crystal  space group  functional  result
Zr3Co2Zn  No. 123  r²SCAN  bulk modulus K 126 GPa
Mg2PtGa2  No. 12  r²SCAN  absorption cross section per unit volume of a small sphere in water from 400 to 700 nm 18 μm²/μm³; absorption cross section per unit volume of a small sphere in water from 700 to 1350 nm 3.6 μm²/μm³
MgAu8In2  No. 12  r²SCAN  dNN(Au–In) 2.84 Å; dNN(Mg–Au) 2.85 Å; first-neighbor distance r(Au–Au) 2.86 Å
C10H12ClNO  P-1  r2SCAN+rVV10  hole eff. mass (a direction) 1.3 mₑ; hole effective mass at 8° from [01−1] 12 mₑ; hole effective mass at 13° from [011] 45 mₑ
NaBa3Y3Si6O20  No. 40  r²SCAN  atomic volume 14.6 A^3/atom
KVPS5  C2/m  r2SCAN+rVV10  conduction-band effective mass 4.90 mₑ
Ba3BiRu2O9  No. 164  r²SCAN  barium 5p occupation number per atom 5.9; normalized first moment of the occupied Ba 5p projected density of states about EF -12.28 eV; bismuth 6s occupation number per atom 1.6; normalized first moment of the occupied Bi 6s projected density of states about EF -8.82 eV; bismuth 6p occupation number per atom 1.2; normalized first moment of the occupied Bi 6p projected density of states about EF -5.74 eV
Ag4Al3  No. 71  r²SCAN  bulk modulus K 106 GPa